{"compound": "Mn1 O4 Ta1", "space_group": "P-1, no. 2", "method": "r2SCAN+U", "mean Bader charge on manganese atoms [e]": 1.90, "mean Bader charge on tantalum atoms [e]": 3.02, "mean Bader charge on oxygen atoms [e]": -1.23}